| formula | system | theory | remark | mean initial-state In 1s binding-energy shift (of the 12 bonded to 5 O, relative to the mean of all) [eV] | mean initial-state In 1s binding-energy shift (of the 12 bonded to 6 O, relative to the mean of all) [eV] |
|---|---|---|---|---|---|
| a-InGaZnO₄ (cooling rate 270 K/ps) | 24 In atoms, no defects, quench #3 | r2SCAN meta-GGA | not checked against measurements; a learned potential made the glass | 0.11 | -0.10 |